Calculated properties

- Nb substituting for Rh at the Σ3 (112)[1-10] symmetric tilt grain boundary in CsCl-type RhAl, substituting for Rh 1.4 Å from the boundary plane, one solute atom per 0.87 nm²: r2SCAN (remark: not checked against measurements) solute segregation energy, referenced to a substitutional site in bulk RhAl (negative values favour segregation) -0.51 eV